Calculated properties

| Crystal | Space group | Case | experimental value | Functional | Remark | Result |
|---|---|---|---|---|---|---|
| delafossite CuGaO2 | R-3m | Pd substituting for Cu, 14.3% Pd | - | PBE0 | - | calculated electronic gap between occupied and empty levels 1.654 eV; net μ_spin per cell 1 μ_B; max. atomic spin moment m_s 0.466 μ_B |
| Pd2Ti | I4/mmm | vanadium-for-Pd substitution, 1 of 18 replaced | - | HSE | - | energy of substitution 0.57 eV |
| Co3CdO4 | Pm-3m | - | - | WC | not the ground state | magnetization M 1.10 Bohr magnetons per atom |
| IrRhPd | P-3m1 | (10-11) surface, 9.2 Å film | - | r2SCAN+SOC | doubtful: it includes the strain energy of another functional's geometry | surface formation energy 2.18 J/m2 |
| Ti4P3 | I-43d | S_P, 1 of 12 replaced | - | BLYP | doubtful: it includes the strain energy of another functional's geometry | energy of substitution 0.09 eV |
| ZnIrMnTi | - | film with its surfaces parallel to the (110) planes, ca. 8 Å thick, outermost titanium exchanged for hafnium | - | GGA-PBEsol | - | density of states within about 0.2 eV of the Fermi energy 0.838 states/eV per atom; spin polarization ratio near the Fermi energy -55.44 %; max. atomic spin moment m_s 3.145 μ_B |
| Al5Co6Ti | Cmmm | Co_Al⁰ (site 1 of 3), 36-atom supercell | - | GGA-PBEsol | - | density of states within about 0.4 eV of the Fermi energy 0.661 states/eV per atom; spin polarization ratio near the Fermi energy -9.93 %; net μ_spin per cell 3.339 μ_B; max. atomic spin moment m_s 1.463 μ_B |
| Ir3Co5Ti8 | I4/mmm | - | - | r²SCAN | - | formation enthalpy -0.67 eV atom⁻¹ |
| In2K2IBr5 | P1 | - | - | HSE | - | cell volume per atom 38.9 A^3/atom |
| MnLi2F5 | C2/c | V_F⁰ (next to 3 Li and 1 Mn), 32-atom supercell, referenced to the pure elements | - | GGA-PBEsol | - | energy of formation 3.85 eV |
| InCuAgPd2 | R3m | (11-20) surface plane, thickness t = 8.7 Å | - | HSE | doubtful: the cells may differ in a second way, such as a distortion that only some of them made, so their differences needn't come from the stated change | density of states within about 0.2 eV of the Fermi energy 0.285 states/eV per atom |
| Ga3AlN2Sb2 | P1 | neutral Sb vacancy (next to 2 Al, 2 Ga and 4 Sb), 32-atom cell | - | BLYP | - | density of states within about 0.4 eV of the Fermi energy 0.198 states/eV per atom |
| beta-Si3N4 | P63/m | Pb substituting for Si, 16.7% Pb | undoped Si3N4 (amorphous): band gap 5.0 eV (approximate value) | GGA-PBEsol | - | calculated width of the largest electronic gap close to E_F 1.587 eV; calculated electronic gap between occupied and empty levels 1.587 eV |
| GaP | P42/mnm | (001) surface plane, thickness t = 3.8 Å | GaP (F-43m): ionisation energy 6.05 eV | HSE12 | - | ionization potential (IP) 6.52 eV |
| Fe5Al8 | I-43m | As substituting for Al (12-fold site), 1 in 16 | - | BEEF-vdW | - | density of states within about 0.4 eV of the Fermi energy 0.589 states/eV per atom; spin polarization ratio near the Fermi energy -46.67 %; net μ_spin per cell 15.8 μ_B; max. atomic spin moment m_s 1.974 μ_B |
| AlCu2Ag | P4mm | (110) surface plane, thickness t = 4.3 Å | - | r2SCAN+D3(BJ)+SOC | doubtful: it includes the strain energy of another functional's geometry | surface formation energy 1.59 J/m2 |